Calculated properties

Pb4Sn2Te3Se3 (C2/m) was studied in HSE, where its formation enthalpy equals -0.4 eV/atom. tetragonal Ti4ZnGa11 (P4mm, tetragonal) was studied in r²SCAN, where its formation enthalpy equals -0.4 eV/atom. Tl2HgSiSe4 (I-42m) was studied in SG4, where its formation enthalpy equals -0.4 eV/atom. orthorhombic Pt4Sn (Imma, orthorhombic) was studied in HSE (remark: doubtful: it includes the strain energy of another functional's geometry), where its formation enthalpy equals -0.3 eV/atom. Within GGA-PBEsol, orthorhombic Sr2ZnP2 (Ibam, orthorhombic) is found to have a formation enthalpy of -0.9 eV/atom. Within SevenNet-l3i5 (machine-learned potential), rhombohedral InBiO2 (R-3m, rhombohedral) is found to have a formation enthalpy of -1.2 eV/atom. Within r2SCAN+rVV10, Hf5MoFe4 (P4/mmm) (remark: doubtful: it includes the strain energy of another functional's geometry) is found to have a formation enthalpy of -0.1 eV/atom. Within MS-B86bl, Y6AsN2S2 (C2/m) (remark: doubtful: it includes the strain energy of another functional's geometry) is found to have a formation enthalpy of -1.6 eV/atom. Within SCAN+rVV10, monoclinic CsTiTe2 (C2/c, monoclinic) is found to have a formation enthalpy of -1.0 eV/atom. Within r2SCAN+D3(BJ), orthorhombic W3ReSe4Te4 (Imm2, orthorhombic) is found to have a formation enthalpy of -0.3 eV/atom. Within GGA-PBEsol, tetragonal Y2NbVSe8 (I-4, tetragonal) is found to have a formation enthalpy of -0.9 eV/atom. Within GGA-PBEsol, orthorhombic Au2Ag (Pnma, orthorhombic) is found to have a formation enthalpy of -0.1 eV/atom. cubic NbGaF6 (Fm-3m, cubic) was studied in GGA-PBEsol, where its formation enthalpy equals -2.8 eV/atom. BaCuCrTe3 (P21/m) was studied in GGA-PBEsol, where its formation enthalpy equals -0.6 eV/atom. rhombohedral Ba3Sr3Sn2O2 (R-3m, rhombohedral) was studied in r²SCAN, where its formation enthalpy equals -1.7 eV/atom. Within HSE, orthorhombic Au5Cu6Zn (Immm, orthorhombic) (remark: doubtful: it includes the strain energy of another functional's geometry) is found to have a formation enthalpy of -0.1 eV/atom. Within rev-vdW-DF2, GeS (P63mc) is found to have a formation enthalpy of -0.3 eV/atom. When GeS (orthorhombic, Pnma) is measured, the formation enthalpy is -69 kJ/mol. orthorhombic Cu2SnS3 (Cmc21, orthorhombic) was studied in GGA-PBEsol, where its formation enthalpy equals -0.4 eV/atom. Experiment gives Cu2SnS3 (phase not stated) a formation enthalpy of -263.79 kJ/mol (298 K, from measured reaction enthalpy plus reference data). Within mBEEF, α-MgAgSb (remark: doubtful: it includes the strain energy of another functional's geometry) is found to have a formation enthalpy of -0.3 eV/atom. Within DFT-LDA, TiNbAu8 (P4/m) (remark: doubtful: it includes the strain energy of another functional's geometry) is found to have a formation enthalpy of -0.2 eV/atom. Within RPA@r2SCAN, cubic ordered HfSi0.25Ge0.75 (Pm-3m, cubic) is found to have a formation enthalpy of -0.5 eV/atom. CaLa2Ag3Au3 (P-62m) was studied in MS-B86bl (remark: doubtful: it includes the strain energy of another functional's geometry), where its formation enthalpy equals -0.6 eV/atom. Within HSE, hexagonal Zr3MnAl3Si2 (P-62m, hexagonal) (remark: doubtful: it includes the strain energy of another functional's geometry) is found to have a formation enthalpy of -0.5 eV/atom. Within HSE, orthorhombic BeZn3Te2S2 (Cmm2, orthorhombic) is found to have a formation enthalpy of -0.7 eV/atom.